First-principles data

crystal & symmetry & system & theory & result \\
\hline
NaS & Cmce & under +2.25% shear between [100] and [010] & HSE & average nearest-neighbor distance 2.444 Å; d$_{min}$(S–first shell) 2.116 Å; longest S bond length in the first coordination shell 2.116 Å \\
MgAgScSe3 & Cm & on the lattice of MgAgGaSe3 & r²SCAN & average nearest-neighbor distance 2.513 Å; mean distance between the scandium site and the 4 closest atoms 2.532 Å \\